PET-OMat-S (machine-learned potential) predicts that Pb$_{4}$SnSe$_{2}$Te$_{3}$ in #44 (+4.5% isotropic strain within the (010) plane) has an energy relative to the unstrained structure of 23.98 meV/atom and an average in-plane stress (tensile positive) of 2.157 GPa.